First-principles data

Calculations on a (100) slab of CuAl (slab thickness of about 9 Å) with DFT (PBE) yield a density of states within about 0.2 eV of the Fermi energy of 0.348 states/eV per atom.

Calculations on CrSi2-type tantalum digermanide with r2SCAN+rVV10 yield a density of states within about 0.2 eV of the Fermi energy of 0.358 states/eV per atom.

With DFT (PBE), we obtain for the (11-20) surface of WC-type NbN in P-6m2 (5.9 Å film) a density of states within about 0.2 eV of the Fermi energy of 0.614 states/eV per atom.

With DFT (PBEsol), we obtain for the (001) surface of lacunar spinel Ta4GaSe8 (5.2-Å-thick slab) a density of states within about 0.2 eV of the Fermi energy of 0.659 states/eV per atom.

With PW91, we obtain for orthorhombic PtSi in Pnma a density of states within about 0.2 eV of the Fermi energy of 0.248 states/eV per atom.

With PBE+D3(BJ), we obtain for AlB2-type magnesium diboride in #191 a density of states within about 0.2 eV of the Fermi energy of 0.233 states/eV per atom and a mean magnitude of the group velocity on the Fermi surface of 8.301 10⁵ m/s.

With DFT (PBEsol), we obtain for Ag3Au in #166 a density of states within about 0.2 eV of the Fermi energy of 0.267 states/eV per atom and a mean magnitude of the group velocity on the Fermi surface of 13.34 10⁵ m/s.

Calculations on the (110) surface of CoCuAs4 in P-1 (8.7 Å film) with DFT (PBE) yield a density of states within about 0.2 eV of the Fermi energy of 0.598 states/eV per atom.

With PBE+D3(BJ), we obtain for a 2D sheet of O1-cobalt dioxide (3 layers thick) a density of states within about 0.2 eV of the Fermi energy of 0.769 states/eV per atom, a spin polarization ratio near the Fermi energy of -73.96 % and a largest on-site spin moment of 0.738 μB.

With PBE+D4, we obtain for the (11-20) surface of GaCu2Sr in #166 (6.3-Å-thick slab) a density of states within about 0.2 eV of the Fermi energy of 0.627 states/eV per atom.

With DFT (PBEsol), we obtain for the (001) surface of indium bismuthide in #129 (14.6-Å-thick slab) (remark: doubtful) a density of states within about 0.2 eV of the Fermi energy of 0.327 states/eV per atom.

Calculations on Pb4AuCo in #97 with DFT (LDA) yield a density of states within about 0.2 eV of the Fermi energy of 0.774 states/eV per atom.

Calculations on the (100) surface of WGeSi in #107 (6.5-Å-thick slab) with DFT (r2SCAN) yield a density of states within about 0.2 eV of the Fermi energy of 0.702 states/eV per atom.

Calculations on Si2CGe in #31 with DFT (r2SCAN) yield a density of states within about 0.2 eV of the Fermi energy of 0.164 states/eV per atom.

With r2SCAN+SOC, we obtain for Sn2AuSb2 in #41 (remark: doubtful) a density of states within about 0.2 eV of the Fermi energy of 0.467 states/eV per atom.

With DFT (PBE), we obtain for WNbS4 in #8 a density of states within about 0.2 eV of the Fermi energy of 0.447 states/eV per atom.

Calculations on the (010) surface of NiPdGe2 in #26 (6.0-Å-thick slab) with BLYP yield a density of states within about 0.2 eV of the Fermi energy of 0.495 states/eV per atom.

Calculations on the (100) surface of dimanganese antimonide in #129 (5.8-Å-thick slab) with DFT (LDA) (remark: not the ground state) yield a density of states within about 0.2 eV of the Fermi energy of 1.131 states/eV per atom, a spin polarization ratio near the Fermi energy of -21.02 % and a largest on-site spin moment of 3.935 μB.

With DFT (PBE), we obtain for the (11-20) surface of Al5Ni2 in #166 (7.1-Å-thick slab) a density of states within about 0.2 eV of the Fermi energy of 0.539 states/eV per atom.

With DFT (r2SCAN), we obtain for the (100) surface of HfZrN in Cmmm (3.7 Å film) a density of states within about 0.2 eV of the Fermi energy of 0.771 states/eV per atom.

With DFT (PBEsol), we obtain for the (11-20) surface of titanium in #191 (4.5-Å-thick slab) a density of states within about 0.2 eV of the Fermi energy of 2.220 states/eV per atom.

Calculations on the (10-10) surface of hcp technetium (7.1-Å-thick slab) with DFT (PBE) yield a density of states within about 0.2 eV of the Fermi energy of 1.111 states/eV per atom.

Calculations on the (11-20) surface of Cd3S2Se in #164 (5.8-Å-thick slab) with DFT (r2SCAN) yield a density of states within about 0.2 eV of the Fermi energy of 0.249 states/eV per atom.

With DFT (PBE), we obtain for titanium monosilicide in #65 a density of states within about 0.2 eV of the Fermi energy of 0.568 states/eV per atom.

With DFT (PBEsol), we obtain for the (010) surface of copper dialuminide in #65 (17.4-Å-thick slab) a density of states within about 0.2 eV of the Fermi energy of 0.343 states/eV per atom.

Calculations on the (110) surface of Nb2Ti3N5 in #139 (6.4-Å-thick slab) with DFT (PBE) yield a density of states within about 0.2 eV of the Fermi energy of 0.472 states/eV per atom.

Calculations on the (111) surface of Au in Im-3m (8.4 Å film) with WC yield a density of states within about 0.2 eV of the Fermi energy of 0.377 states/eV per atom.

With DFT (LDA), we obtain for a 2D sheet of WNbSe4 in #8 (3 layers thick) a density of states within about 0.2 eV of the Fermi energy of 0.520 states/eV per atom.

Calculations on the (100) surface of VTiO4 in #65 (6.4-Å-thick slab) with DFT (PBEsol) (remark: doubtful) yield a density of states within about 0.2 eV of the Fermi energy of 0.219 states/eV per atom and a spin polarization ratio near the Fermi energy of 94.11 %.

Calculations on SnTaS2Se2 in #10 with WC yield a density of states within about 0.2 eV of the Fermi energy of 0.387 states/eV per atom.

With DFT (PBEsol), we obtain for the (010) surface of MoW2GeSi5 in #8 (4.5-Å-thick slab) a density of states within about 0.2 eV of the Fermi energy of 0.528 states/eV per atom.

With DFT (r2SCAN), we obtain for Nb2Ta2HfC5 in #8 a density of states within about 0.2 eV of the Fermi energy of 0.298 states/eV per atom.